hybrid DFT (HSE06) run on CaAg8Zn4 in C2/m, neutral Zn vacancy, 26-atom cell, from the pure elements (remark: doubtful: it includes the strain energy of another functional's geometry) finished: defect formation energy = 0.82 eV
hybrid DFT (HSE06) run on rhombohedral Ni₃Ag₃Sn₂ in R3̄m, rhombohedral, (112̄0) surface plane, 4.3 Å film finished: density of states within about 0.2 eV of the Fermi level = 0.232 states/eV per atom
hybrid DFT (HSE06) run on tetragonal Sr₂RhPtN in P4/mmm, tetragonal, substitutional O impurity at the N site (O_N), 25% O finished: density of states within about 0.4 eV of the Fermi level = 0.239 states/eV per atom
SevenNet-0 (machine-learned potential) run on GdNbO4 in C2/c finished: energy of formation = -3.11 eV per atom